Simulation summary

With DFT (r2SCAN), we obtain for SrLaGa2 in P21/m, No. 11 a nearest-neighbour Ga–Ga distance of 2.66 Å, a minimum lanthanum–gallium bond distance d_min of 3.16 Å and a minimum strontium–gallium bond distance d_min of 3.40 Å.